DFT results

When a two-dimensional (2D) nanosheet of niobium ditelluride in P6₃/mmc (1L) is calculated with r2SCAN, the mean density of states in a window of roughly ±0.2 eV centred on EF is 0.738 states/eV per atom.
We ran PBEsol on a (110)-oriented ScTiCu₄Al₂ surface in I4₁/amd (8.6 Å thick film) and found that its mean density of states in a window of roughly ±0.2 eV centred on EF is 0.572 states/eV per atom.
We ran r2SCAN on TiW2Mn in P4/nmm and found that its mean density of states in a window of roughly ±0.2 eV centred on EF is 0.509 states/eV per atom.
When a (311)-oriented fcc iridium surface (6.9 Å thick film) is calculated with PBEsol, the mean density of states in a window of roughly ±0.2 eV centred on EF is 1.271 states/eV per atom.
We ran PBEsol on a (100)-oriented Ni₂AuZn surface in Pmmn (6.4 Å thick film) and found that its mean density of states in a window of roughly ±0.2 eV centred on EF is 1.253 states/eV per atom.
We ran r2SCAN+D3(BJ)-ATM on the (110) surface of SrCa3Zn2 in P4/mmm (10.5 Å film) (remark: doubtful) and found that its mean density of states in a window of roughly ±0.2 eV centred on EF is 0.935 states/eV per atom.
When a (001)-oriented La₄Ir₂Rh surface in C2/m (12.6 Å thick film) is calculated with r2SCAN+D3(BJ), the mean density of states in a window of roughly ±0.2 eV centred on EF is 0.597 states/eV per atom.
We ran PBEsol on a (10-10) film of Sc3RhCu2 (about 8 Å thick ({211} on the underlying cubic axes)) and found that its mean density of states in a window of roughly ±0.2 eV centred on EF is 0.853 states/eV per atom.
When CoPt₄Cu₅ in P1̄ is calculated with vdW-DF-C09, the mean density of states in a window of roughly ±0.2 eV centred on EF is 0.897 states/eV per atom, the spin polarization near the Fermi level is -47.65 % and the maximum spin magnetic moment on a single atom is 1.900 μB.
When a (0001) slab of Pd₃Cu (t ≈ 9 Å, outermost Cu atoms replaced with Zn) is calculated with SOGGA (remark: doubtful), the mean density of states in a window of roughly ±0.2 eV centred on EF is 1.052 states/eV per atom.
When a (101̄0)-oriented YSc₂S₃ surface in P3̄m1 (12.9 Å thick film) is calculated with r2SCAN+SOC, the mean density of states in a window of roughly ±0.2 eV centred on EF is 0.521 states/eV per atom.
We ran HSE06 on the (110) surface of Hf5NbFe4 in P4/mmm (6.6 Å film) and found that its mean density of states in a window of roughly ±0.2 eV centred on EF is 0.452 states/eV per atom, its spin polarization near the Fermi level is 14.35 % and its maximum spin magnetic moment on a single atom is 2.680 μB.
We ran vdW-DF on NbMo₂Se₄Te₂ in Cm and found that its mean density of states in a window of roughly ±0.2 eV centred on EF is 0.524 states/eV per atom.
We ran LDA on a (101)-oriented TaRh surface in P4/mmm (9.1 Å thick film) (remark: doubtful: the cells may differ in a second way, such as a distortion that only some of them made, so their differences needn't come from the stated change) and found that its mean density of states in a window of roughly ±0.2 eV centred on EF is 0.921 states/eV per atom.
We ran PBEsol on the (11-20) surface of NiCu3Al in R3m (7.8 Å film) and found that its mean density of states in a window of roughly ±0.2 eV centred on EF is 0.562 states/eV per atom, its spin polarization near the Fermi level is -18.43 % and its maximum spin magnetic moment on a single atom is 0.411 μB.
When a (100)-oriented BaZnAlSi₂ surface in I4̄m2 (6.7 Å thick film) is calculated with PBEsol+D3(BJ), the mean density of states in a window of roughly ±0.2 eV centred on EF is 0.515 states/eV per atom.
When Ca₂LaRh in Cmcm is calculated with PBEsol, the mean density of states in a window of roughly ±0.2 eV centred on EF is 0.649 states/eV per atom, the shear modulus (VRH average) is 17.43 GPa, the aggregate Young's modulus Y (VRH) is 43.75 GPa, the Poisson's ratio (Voigt–Reuss–Hill average) is 0.255, the longitudinal wave velocity of the polycrystalline aggregate is 3.458 km/s and the vt (polycrystal) is 1.984 km/s.
We ran LDA on the (001) surface of Ir2Rh in I41/amd (11.4 Å film) and found that its mean density of states in a window of roughly ±0.2 eV centred on EF is 1.141 states/eV per atom.
When Ir5Co4 in I4/mmm is calculated with PBEsol (remark: not the ground state), the mean density of states in a window of roughly ±0.2 eV centred on EF is 1.442 states/eV per atom, the spin polarization near the Fermi level is 4.15 % and the maximum spin magnetic moment on a single atom is 1.288 μB.
When Mg₂In₃ in R3̄m is calculated with PBEsol, the mean density of states in a window of roughly ±0.2 eV centred on EF is 0.408 states/eV per atom.
We ran r2SCAN+SOC on the (100) surface of TiTa in P4/nmm (8.2 Å film) and found that its mean density of states in a window of roughly ±0.2 eV centred on EF is 1.296 states/eV per atom.
When a (0001) film of Mn2Ga2Si (about 10 Å thick (on the ordered crystal's own axes)) is calculated with HSE06, the mean density of states in a window of roughly ±0.2 eV centred on EF is 0.482 states/eV per atom, the spin polarization near the Fermi level is 6.41 % and the maximum spin magnetic moment on a single atom is 3.600 μB.
When a (110)-oriented Sc₃Co₂Pd surface in P4/mmm (6.7 Å thick film) is calculated with r2SCAN+rVV10 (remark: doubtful), the mean density of states in a window of roughly ±0.2 eV centred on EF is 0.604 states/eV per atom.
We ran rev-vdW-DF2 on the (11-20) surface of Au3Sb2 in R-3m (4.0 Å film) and found that its mean density of states in a window of roughly ±0.2 eV centred on EF is 0.491 states/eV per atom.